Within HSE, Cs3MnF7 (#127) (wavelength: 193) is found to have an index of refraction at λ = 193 nm (HSE06) of 1.99 and a Δn at 193 nm (HSE06 bands) of 0.040.